Computed values

With r2SCAN ΔSCF on r2SCAN+rVV10 geometries, we obtain for a Zr atom (bonded to 3 N and 5 C, and to O of the surface) of intact adsorbed ZrCp(NMe2)3 on amorphous HfO2 surface at a coverage of 6.7 OH per nm² (coverage 0.84 per nm²) (remark: not checked against measurements; one small patch, and a learned potential made the glass; a bond of the surface opens; less sure for a transition metal in a compound) a core-level Zr 3d5/2 binding-energy shift (relative to Zr bonded to 3 N and 5 C in gaseous ZrCp(NMe2)3) of -0.16 eV, an initial-state part of the Zr 3d5/2 shift (relative to Zr bonded to 3 N and 5 C in gaseous ZrCp(NMe2)3) of 0.65 eV and a final-state (screening) part of the Zr 3d5/2 shift (relative to Zr bonded to 3 N and 5 C in gaseous ZrCp(NMe2)3) of -0.81 eV.
With harmonic transition-state theory on optB88-vdW//rev-vdW-DF2, we obtain for the reaction MoCl* + H* → Mo* + HCl* on Mo/Si-terminated tetragonal MoSi2(110) (remark: the same calculation in rev-vdW-DF2 missed its lab check on barriers) a log10 of the reverse rate coefficient in s⁻¹ per surface site at 300 °C, for unit coverages of the reacting species of 10.8.
With transition-state theory on r2SCAN+rVV10, we obtain for the reaction O-H* + MoO2Cl2 → O-MoO2Cl* + HCl at a full inhibitor layer of methanesulfonic acid (bound by MeSO3H + OH* → CH3SO3* + H2O; 3.4 per nm²), less one molecule per cell, on amorphous SiO2 with 4.1 OH per nm² (1.45 nm² cell, gas at 10 Pa) (remark: not checked against measurements; one patch of a glass that a learned potential made; the slab has a lower form; with estimated vibrations) an Arrhenius activation energy referenced to the adsorbed state at 400 °C of 0.83 eV, a log10 A (s⁻¹), reaction from the adsorbed state, 400 °C of 11.6, a log k (base 10, k in s⁻¹) for the surface reaction from the adsorbed state at 400 °C of 5.4, a log kb (base 10, backward reaction, s⁻¹) at 400 °C of 12.7 and a log10 of the reaction probability per impingement at T = 400 °C of -6.8.
Calculations on Mg on Zn's site next to interstitial O in InGaZnO4 (P2/m) (with its cations ordered, in its lowest form at each charge) with HSE06 (remark: not checked against measurements) yield a lowest of the three principal elastic dipole components, charge -2, Fermi level pinned to the VBM (positive = lattice dilation) of -1.5 eV, a second-largest principal value of the elastic dipole tensor Pij at q = -2 with the Fermi level at the valence band edge (positive sign for expansion) of 10.7 eV and a largest elastic dipole eigenvalue at charge -2, Fermi energy at the valence-band maximum (positive if the lattice expands) of 15.8 eV.
With r2SCAN with semicore states, we obtain for an O atom (bonded to 1 In and 2 Ga at 1.87 to 2.24 Å) in amorphous oxide of In and Ga in the atomic ratio 2:1 (defect-free, quenched sample 1) (remark: such values missed their lab check; a learned potential made the glass) a NQCC C_Q for ¹⁷O of 2.58 MHz.
Calculations on the elementary step *CH3OH → *CH3O + *H on the Ni/Si-terminated (010) facet of NiSi in the cell setting with b < a < c with r2SCAN+rVV10//rev-vdW-DF2 (remark: the same calculation in rev-vdW-DF2 missed its lab check) yield an Ea from the adsorbed reactant of 0.13 eV and a saddle-point energy with respect to the gaseous reactant of -0.92 eV.
With rev-vdW-DF2, we obtain for SiMe3Cl adsorbed on bare Ru(0001) (coverage 0.99 per nm², reacted: split into SiC3H9 (on Ru) and Cl (on Ru), 1 Si-Cl bond opened) (remark: the same calculation in r2SCAN+rVV10 missed its lab check; other products may be lower) a reaction energy for chemisorption from the gas, with reaction at the surface (negative = exothermic) of -1.90 eV.
Calculations on P_Si in beta-Si3N4 (P6_3/m) (in its lowest form at each charge) with DD-r2SCAN (remark: not checked against measurements) yield a (+1/-1) transition level above the valence band of 4.64 eV, a d(ET − EV)/dp, +1/-1 level of 16 meV/GPa and a pressure coefficient of EC − ε(+1/-1) of -2 meV/GPa.
With optB88-vdW//rev-vdW-DF2, we obtain for the AlH(a) → Al(a) + H(a) dissociation step on the Rh(111) facet (remark: this method puts whole depositions too far uphill) a reaction energy for separately adsorbed reactants and products of -0.10 eV.
Calculations on Si-H bond cleavage in Si(SiH3)(SnH3)(OH)-H (SiGeSn cluster model) by aqueous OH⁻ (3 further explicit waters, etchant at 1 mol/L, associative path) with PBE0-D3(BJ)/SMD//B3LYP-D4 (remark: this method missed its lab check) yield a reactant-complex free energy at 25 °C, referenced to the free reactants of -19.0 kJ/mol, a G_rel of the 1st TS (forming Si–O bond, 25 °C, zero at separated reactants) of 38.7 kJ/mol, a ΔG of the first intermediate (adduct) vs. separated reactants at 25 °C of 15.4 kJ/mol, a Gibbs free energy of TS2 (Si–H bond cleavage) relative to the separated reactants at 25 °C of 41.9 kJ/mol, a G_rel of intermediate 2 after bond scission and attachment of a new group to the center (25 °C, reference: separated reactants) of 17.3 kJ/mol and a product-complex free energy at 25 °C, referenced to the free reactants of -75.6 kJ/mol.
With RPBE ΔSCF on r2SCAN+rVV10 geometries, we obtain for a surface Mo atom (bonded to O and 10 Mo, and to F of the adsorbate; 1.1 Å below the adsorbate-free surface's top heavy atom) beside intact adsorbed HF on Mo(110), with half a layer of O in threefold hollows (2×1) (coverage 0.89 per nm²) (remark: its lab check passed, but had no case like this; at best metastable, as a reacted form is lower) a Mo 3d5/2 BE (vs. EF, one-point calibration to experiment) of 228.03 eV and a Mo 3d5/2 chemical shift referenced to the substrate's own Mo 3d5/2 line of 0.13 eV.
Calculations on CH3CC(ads) → CH2CC(ads) + H(ads) on Si-terminated IrSi(011) (axes b < a < c) with harmonic transition-state theory on optB88-vdW//rev-vdW-DF2 (remark: the same calculation in rev-vdW-DF2 missed its lab check on barriers) yield a log10(kf/s⁻¹) at 200 °C of 2.3, a log10(kf/s⁻¹) at 300 °C of 4.1, a log10(kf/s⁻¹) at 400 °C of 5.4 and a log10 of the reverse rate coefficient in s⁻¹ per surface site at 300 °C, for unit coverages of the reacting species of 8.2.